Computed values

| formula | space group | case | functional | result |
|---|---|---|---|---|
| ReMo3O12 | Im-3m | - | PET-OMat-S (machine-learned potential) | longitudinal speed of sound in a polycrystal 8.729 km/s; transverse speed of sound in a polycrystal 5.180 km/s; elastic Debye temperature 711.0 K |
| TiPd2In | P4/mmm | - | MACE-MPA-0 (machine-learned potential) | formation energy -0.6 eV/atom |
| Rb2AgF5 | P4/mmm | -1% [100] uniaxial strain | LDA | density of states within about 0.2 eV of the Fermi level 0.548 states/eV per atom; energy relative to the unstrained cell 0.117 meV/atom; uniaxial stress, positive in tension -0.476 GPa |
| SbAl4BAs6 | P3m1 | - | PBEsol | formation energy -0.1 eV/atom |